Computed values

We ran DFT-PBEsol on the MgBi₂TiO₆(112̄0) surface (No. 148) (11.3 Å thick film) and found that its surface energy is 0.94 J/m2.

When a neutral Ge vacancy (next to 3 Fe and 6 Hf) in HfFeGe (P31m) (27-atom cell, from the pure elements) is calculated with DFT-r2SCAN (remark: doubtful: it includes the strain energy of another functional's geometry), the defect formation energy is 1.43 eV.

We ran PBE+D3(BJ) on the LiC(010) surface (No. 71) (7.2 Å thick film) and found that its ionization energy is 6.16 eV.

We ran DFT-PBE on Si₂CSn (No. 31) and found that its density is 4.267 g/cm³, its mean distance to the nearest neighbour is 2.086 Å, its lattice constant a is 3.723 Å, its lattice constant b is 7.408 Å, its lattice constant c is 5.275 Å and its mean distance from Sn to its 3 nearest neighbours is 2.246 Å.